Formula; Space group; Case; Functional; Calculated Eg [eV]; expt.
Cd2HgZnS4; P-4m2; -; DD-r2SCANH; 2.10; -
ScTiPt2; Pmma; -; DFT (PBEsol); 0.00; -
Fe2RuCd3; P4/mmm; -; HSE06 hybrid DFT; 0.00; -
PdAu2In4; R-3m; -; HSE06 hybrid DFT; 0.00; -
GaBr2I; P-1; under 2 GPa; LDA+SOC; 2.07; -
Se4O9; R-3; biaxially strained by -2% in the (0001) plane; HSE06+D3(BJ); 3.32; -
KRbLaYTe2S2; P2/m; -; HSE06 hybrid DFT; 2.48; -
InAlN2; I-42d; -1.5% uniaxial deformation along [001]; DFT (PBEsol); 1.31; Al0.5In0.5N (alloy, wurtzite, P63mc): optical gap = 2.56 eV (film, sputtered on sapphire, degenerate n-type 10^20-10^21 cm-3, Burstein-Moss shifted)
IrCu; R-3m; -; HSE06 hybrid DFT; 0.00; -
rock salt silver chloride; -; +0.8% uniaxial deformation along [111]; rSCAN; 1.38; unstrained AgCl (Fm-3m): band gap = 3.2 eV (indirect)
InAlAsSb; Pmm2; biaxially strained by -1.2% in the (100) plane; r2SCAN meta-GGA; 0.75; -
tetragonal barium tungstate; -; -; HSE12s; 6.42; -